DFT results

r²SCAN predicts that Sn substituting for Sb in La2YSb2 (space group P4/mbm) (1 in 16) has a substitutional energy of 0.77 eV.
LDA predicts that Hg substituting for Al in LaZn2Al2 (space group I4/mmm) (1 in 10) (remark: doubtful: it includes the strain energy of another functional's geometry) has a substitutional energy of 0.26 eV.
SOGGA predicts that a substitutional Hf impurity at the In site (HfIn) (7-fold site) in Pd3In7 (space group Im-3m, #229) (1 in 28) (remark: doubtful: it includes the strain energy of another functional's geometry) has a substitutional energy of 0.57 eV.
HSE06 gives a substitutional Sn impurity at the In site (SnIn) (site 1 of 3) in AuInBi (space group P3m1, #156) (1 in 12) (remark: doubtful: it includes the strain energy of another functional's geometry) a substitutional energy of 0.24 eV.
MACE-MPA-0 (machine-learned potential) gives a substitutional Sr impurity at the Sc site (SrSc) in Sc4C3 (space group I-43d, #220) (1 in 16) a substitutional energy of 3.10 eV.
r²SCAN predicts that a substitutional Sb impurity at the Bi site (SbBi) in Cs3Bi2Cl9 (space group P321, #150) (1 in 4) (remark: doubtful) has a substitutional energy of 0.50 eV.
r2SCAN+D3(BJ) gives Re substituting for Ga (site 2 of 2) in CaGa4O7 (space group C2/c) (1 in 8) a substitutional energy of 4.89 eV.
SOGGA predicts that a substitutional In impurity at the Si site (InSi) in NbCoSi (space group P4/nmm, #129) (1 in 8) (remark: doubtful: it includes the strain energy of another functional's geometry) has a substitutional energy of 3.49 eV.
vdW-DF3-opt2 predicts that a substitutional Ge impurity at the As site (GeAs) in Bi4As2Se3 (space group P-3m1, #164) (1 in 8) (remark: doubtful) has a substitutional energy of 0.87 eV.
SCAN+rVV10 gives Pb substituting for Sn in Na2SnBr4 (space group Cmmm) (1 in 4) (remark: doubtful: it includes the strain energy of another functional's geometry) a substitutional energy of -0.57 eV.
AM05 predicts that Pd substituting for Co in Ir2CoPt (space group P4mm) (1 in 8) (remark: doubtful: it includes the strain energy of another functional's geometry) has a substitutional energy of 0.29 eV.
HSE06 gives a substitutional vanadium impurity at the Ti site (14-fold site) in Ti10Sn7 (space group P-31m, #162) (1 in 20) a substitutional energy of 0.52 eV.
r²SCAN predicts that a substitutional Sn impurity at the Ge site (SnGe) (site 1 of 3) in SiGe (space group P-6m2, #187) (1 in 24) has a substitutional energy of 0.52 eV.
SevenNet-0 (machine-learned potential) predicts that a substitutional Al impurity at the Mg site (AlMg) in MgTiGa2 (space group P4/mmm, #123) (1 in 8) has a substitutional energy of -0.50 eV.
PET-OMat-S (machine-learned potential) gives a substitutional vanadium impurity at the Ta site (site 2 of 2) in Ta2NbWSi8 (space group P2/m, #10) (1 in 8) a substitutional energy of 0.11 eV.
r2SCAN+rVV10 gives a substitutional P impurity at the Te site (PTe) (site 6 of 7) in Zr3TiSeTe7 (space group P3m1, #156) (1 in 21) a substitutional energy of 0.77 eV.